- ordered LiTa0.5Nb0.5O3 (R3, no. 146), +2.4% biaxial strain in the (0001) plane, other dimensions held: DFT (PBE) mean distance to the nearest neighbour 1.985 Å, shortest distance from Li to its first shell of neighbours 2.217 Å, longest distance from Li to its first shell of neighbours 2.371 Å
- ordered Mg0.5Cd0.5Sn2O3 (P3m1, no. 156), on the lattice of MgCdZn4O6: DFT (PBEsol) mean distance to the nearest neighbour 2.030 Å, mean distance from the Sn site to its 4 nearest neighbours 2.135 Å
- cesium nickel chloride (P6_3/mmc, no. 194), +2.4% uniaxial strain along [0001], other dimensions held: r2SCAN meta-GGA mean distance to the nearest neighbour 2.658 Å, shortest distance from Cl to its first shell of neighbours 2.419 Å, longest distance from Cl to its first shell of neighbours 2.419 Å
- BiVO4 (P-4m2), on the lattice of BiTaO4: DFT (PBE) mean distance to the nearest neighbour 2.080 Å, mean distance from the V site to its 4 nearest neighbours 1.948 Å
- Lu2SiGe (Pmn21), on the lattice of Ce2SiGe: DFT-LDA mean distance to the nearest neighbour 2.773 Å, mean distance from the Lu site to its 7 nearest neighbours 3.046 Å
- Mg3Sb2 (P-3m1), -3% biaxial strain in the (10-10) plane, other dimensions held: DFT (PBEsol) mean distance to the nearest neighbour 2.824 Å, shortest distance from Sb to its first shell of neighbours 2.783 Å, longest distance from Sb to its first shell of neighbours 3.051 Å
- indium monoselenide, free-standing 2D crystal, +2% biaxial strain in its plane: DFT (PBE) mean distance to the nearest neighbour 2.702 Å, height between the outermost atoms 5.295 Å, shortest distance from In to its first shell of neighbours 2.702 Å, longest distance from In to its first shell of neighbours 2.831 Å
- bismuth chromite (R32, no. 155), -3% uniaxial strain along [0001], other dimensions held: DFT (PBEsol) mean distance to the nearest neighbour 2.050 Å, shortest distance from Bi to its first shell of neighbours 2.250 Å, longest distance from Bi to its first shell of neighbours 2.460 Å